Calculated properties

Q: What does r²SCAN give for Mg3STe2 in P3m1, #156?
A: The theoretical smallest valence-to-conduction band gap at the same k-point is 2.237 eV.

Q: What does r²SCANh give for Mg2CdZn2Se5 in I-4m2?
A: The theoretical smallest valence-to-conduction band gap at the same k-point is 2.672 eV.

Q: What does HSE give for Hf2CN4 in P-3m1, #164 ((0001) biaxial strain, ε = +1%)?
A: The theoretical smallest valence-to-conduction band gap at the same k-point is 3.725 eV, the directionally averaged hole effective mass (harmonic mean) is 1.120 mₑ and the average of the two in-plane principal stresses (tension taken as positive) is 3.136 GPa.

Task: estimate the r²SCAN+D3(BJ) result for SrClI in C2/m (on the lattice of CaClI).
Answer: theoretical smallest valence-to-conduction band gap at the same k-point 4.445 eV

Q: What does GW (G0W0 from r²SCAN) give for TiAs2O6F2 in P-3m1, #164?
A: The theoretical smallest valence-to-conduction band gap at the same k-point is 4.814 eV.

Q: What does HSE give for Pb3CdTe4 in R-3m (+1.2% biaxial strain in the (0001) plane)?
A: The theoretical smallest valence-to-conduction band gap at the same k-point is 1.166 eV, the directionally averaged hole effective mass (harmonic mean) is 0.244 mₑ, the strain energy per atom is 1.828 meV atom⁻¹ and the average of the two in-plane principal stresses (tension taken as positive) is 0.746 GPa.

Q: What does HSE give for Mg2SeS in P-4m2, #115 (ε_[100] = -2%, uniaxial)?
A: The theoretical smallest valence-to-conduction band gap at the same k-point is 3.759 eV, the strain energy per atom is 1.738 meV atom⁻¹ and the uniaxial stress σ (positive in tension) is -1.138 GPa.

Task: estimate the GGA-PBEsol result for Sr5B3O9F in Cm, #8 (in the Ca5B3O9F lattice).
Answer: theoretical smallest valence-to-conduction band gap at the same k-point 4.580 eV